Calculated properties

| Crystal | Symmetry | Case | Method | net magnetization [μB per atom] |
|---|---|---|---|---|
| orthorhombic Ga1 Ir4 Mn3 | Pmmm | -1.6% biaxial strain in the (001) plane | r2SCAN | 1.31 |
| triclinic F6 Fe1 Ge2 | P-1 | -1% biaxial strain in the (001) plane | rev-vdW-DF2 | 0.44 |